{"compound": "AgCu₂PS₄", "space_group": "Pmn2₁, no. 31", "system": "+1.6% biaxial strain in the (001) plane, other dimensions held", "method": "r2SCAN", "ε(0)": 10.0}
{"compound": "KGaSnS₄", "space_group": "I4̄, no. 82", "method": "PBEsol", "ε(0)": 8.1}
{"compound": "K₂HOCl", "space_group": "P2₁/m, no. 11", "system": "+2% uniaxial strain along [001]", "method": "r2SCAN", "ε(0)": 6.0}
{"compound": "orthorhombic barium disilicide", "system": "-1% uniaxial strain along [010]", "method": "r2SCAN", "remark": "doubtful", "ε(0)": 17.2}
{"compound": "Cs₃RbLi₂P₂", "space_group": "Pm, no. 6", "method": "PBEsol", "remark": "doubtful", "ε(0)": 15.1}
{"compound": "FrAgS", "space_group": "Cmcm", "method": "PBEsol", "ε(0)": 8.0}
{"compound": "half-Heusler ZrRhBi", "system": "-1% biaxial strain in the (001) plane", "method": "PBEsol", "remark": "doubtful", "ε(0)": 25.1}
{"compound": "MgGaAlSeSTe₂", "space_group": "P1, no. 1", "system": "+1.5% biaxial strain in the (010) plane, other dimensions held", "method": "r2SCAN", "ε(0)": 8.9}
{"compound": "Ag₂CaSnCl₆", "space_group": "R3, no. 146", "system": "on the lattice of Ag2PbSnCl6", "method": "PBEsol", "ε(0)": 16.9}
{"compound": "NaLa₂TaO₆", "space_group": "P2₁/c, no. 14", "method": "PBEsol", "ε(0)": 28.0}
{"compound": "Y₆WO₁₂", "space_group": "R3̄, no. 148", "system": "-3% biaxial strain in the (11-20) plane", "method": "r2SCAN", "ε(0)": 21.2}
{"compound": "wurtzite-derived Mg₂PN₃", "system": "+1% uniaxial strain along [001], other dimensions held", "method": "r2SCAN+D3(BJ)", "ε(0)": 9.1}
{"compound": "Li₂Be₂PAs", "space_group": "P6̄m2, no. 187", "method": "PBEsol", "ε(0)": 25.1}
{"compound": "AgScGeO₄", "space_group": "I4̄, no. 82", "method": "r2SCAN", "ε(0)": 7.4}
{"compound": "BaLa2ZnS5", "space_group": "I4/mcm", "method": "PBEsol", "ε(0)": 21.2}
{"compound": "NaSrAlH6", "space_group": "F-43m", "system": "+1.5% shear strain between [001] and [110]", "method": "PBEsol", "ε(0)": 11.2}